{"compound": "h-BN", "space_group": "P63/mmc", "system": "(O_N–V_B) defect complex, at the measured lattice, charge -1, spin 1/2, about C2v symmetry, nucleus: N with 2 B at 1.39 to 1.40 Å, with the most spin, mean of 2 alike", "method": "PBEsol on HSE06 geometries", "isotropic ¹⁴N hfcc [MHz]": 86.2, "axial part b of the ¹⁴N hyperfine interaction (A∥ = a_iso + 2b) [MHz]": 20.5, "¹⁴N nuclear quadrupole coupling constant [MHz]": -0.87, "∫(ρ↑ − ρ↓) dV over the atom's Voronoi cell [electrons]": 0.425}
{"compound": "wurtzite AlN", "system": "(Li_Al–H_i) defect complex, charge 0, spin 1/2, about Cs symmetry, nucleus: N with 4 Al at 1.88 to 1.90 Å, 2.9 Å from the atom with the most spin, mean of 2 alike", "method": "r2SCAN on HSE06 geometries", "remark": "in a test radical the isotropic part was over 25% off the all-electron value", "isotropic ¹⁴N hfcc [MHz]": 3.69, "axial part b of the ¹⁴N hyperfine interaction (A∥ = a_iso + 2b) [MHz]": 2.86}
{"compound": "wurtzite GaN", "system": "Ag_Ga center, charge 0, spin 1, about Cs symmetry, nucleus: N with 3 Ga at 1.89 to 1.92 Å and 1 Ag at 2.13 Å, 3.49 Å from the atom with the most spin, mean of 2 alike", "method": "r2SCAN on HSE06 geometries", "remark": "in a test radical the isotropic part was over 25% off the all-electron value", "isotropic ¹⁴N hfcc [MHz]": 6.81, "axial part b of the ¹⁴N hyperfine interaction (A∥ = a_iso + 2b) [MHz]": 3.81}